DFT results

crystal	symmetry	functional	result
molybdenum chromium manganese boride (MoCr2MnB4)	Pmm2	DFT (r2SCAN)	closest B–B contact distance 1.79 Å; closest Cr–B contact distance 2.19 Å; closest Mn–B contact distance 2.20 Å; closest Mo–B contact distance 2.24 Å
InCuSiTe4	I-4	r2SCAN+rVV10	closest Si–Te contact distance 2.53 Å; closest Cu–Te contact distance 2.57 Å; closest In–Te contact distance 2.81 Å